First-principles data

Q: What does HSE give for FeBi2PbO6 (R3) (remark: doubtful: it includes the strain energy of another functional's geometry)?
A: The E_form is -1.0 eV/atom.

Task: estimate the r²SCAN result for L12 Ni3Sn (Pm-3m) (ε_[001] = +1.2%, uniaxial) (remark: doubtful: the average over energy may be far from the value at the Fermi level itself, and can even change the other way).
Answer: mean density of states in a window of roughly ±0.2 eV centred on E_F 0.678 states/eV per atom

Q: What does SOGGA give for Hf2CoPd3Ge3 (Amm2) (fixed Ti2CoPd3Ge3 cell)?
A: The mean density of states in a window of roughly ±0.2 eV centred on E_F is 0.639 states/eV per atom, the spin polarization near E_F is -12.40 % and the maximum atom-resolved spin moment is 0.774 μB.

Q: What does HSE give for Ag2UO4 (I4/mmm)?
A: The electron effective mass is 0.54 m₀.

Task: estimate the r²SCAN result for Cr4BC (I422) (+0.8% biaxial strain in the (001) plane).
Answer: lattice parameter a 5.070 Å, c 4.234 Å, mass density 7.043 g/cc, avg. NN distance r_NN 2.148 Å, d_min(Cr–first shell) 2.163 Å and longest Cr–X distance (X = first-shell neighbor) 2.717 Å

Task: estimate the optPBE-vdW result for GaAl2Bi3 (P3m1).
Answer: C44 15.71 GPa, isotropic Poisson ratio (VRH) 0.265, polycrystalline longitudinal elastic wave velocity v_l 3.219 km s⁻¹, transverse elastic wave velocity in the polycrystal 1.820 km s⁻¹ and θ_D from elastic constants 186.6 K

Task: estimate the r²SCAN result for Ti4Mn3Pd (P4/mmm) (remark: doubtful).
Answer: net spin moment 0.2 μB per atom

Q: What does mBEEF give for Sn2VS3Te3 (P3m1)?
A: The mean density of states in a window of roughly ±0.2 eV centred on E_F is 0.457 states/eV per atom, the spin polarization near E_F is 38.32 % and the maximum atom-resolved spin moment is 1.854 μB.

Task: estimate the GGA-PBEsol result for TlInTe (C2/m).
Answer: E_form -0.2 eV/atom

Task: estimate the vdW-DF-cx result for TiMn2Pt (P4/mmm) (++−− spin pattern).
Answer: net spin moment 0.0 μB per atom

Task: estimate the GGA-PBEsol result for MgTaO3 (Cmcm).
Answer: volume per atom 15 Å3/atom

Task: estimate the HSE result for LiAcFeH6 (P3m1) (-0.5% uniaxial strain along [0001]).
Answer: electron effective mass 0.98 m₀

Q: What does GGA-PBEsol give for TaNb2Mo8 (C2/m) (under biaxial strain of -1% in the (001) plane)?
A: The mean density of states in a window of roughly ±0.4 eV centred on E_F is 0.519 states/eV per atom, the strain energy is 3.546 meV per atom and the average in-plane stress (tensile positive) is -3.676 GPa.

Q: What does HSE give for ordered Sc0.5In0.5N (P3m1) (ε_[0001] = -2.4%, uniaxial)?
A: The theoretical electronic band gap is 1.8 eV.

Task: estimate the GAM result for Ti3Fe4 (I4/mmm) (remark: doubtful).
Answer: net spin moment 1.1 μB per atom

Task: estimate the PBEsol+D4 result for Cs2AuH5 (I4mm) (biaxially strained by -3% in the (001) plane, cell otherwise fixed).
Answer: electron effective mass 0.64 m₀